Simulation summary

Task: estimate the PBE result for rock-salt ScBi.
Answer: theoretical energy gap 0.00 eV

Q: What does PBE give for CuAl3 in P4/mmm?
A: The mean density of states in a window of roughly ±0.2 eV centred on EF is 0.305 states/eV per atom and the mean Fermi velocity ⟨vF⟩ is 10.12 10⁵ m/s.